DFT results

According to HSE06 hybrid DFT, a thin (001)-oriented layer of SrPtIn (≈14-Å-thick layer, indices in the ordered crystal's lattice basis) has a density of states within about 0.2 eV of the Fermi level of 0.411 states/eV per atom. According to HSE06 hybrid DFT, LaZrAs (space group P4/nmm) has a density of states within about 0.2 eV of the Fermi level of 0.572 states/eV per atom. At the r2SCAN+SOC level, Ba2SrMg (space group P4/mmm) shows a density of states within about 0.2 eV of the Fermi level of 1.170 states/eV per atom and a mean Fermi velocity of 2.711 10⁵ m/s. At the vdW-DF-cx level, Ni3Cu(110) surface (space group P4/mmm) (8.7 Å thick) shows a density of states within about 0.2 eV of the Fermi level of 1.563 states/eV per atom, a spin polarisation near the Fermi level of -75.68 % and a largest spin moment on one atom of 0.715 μB.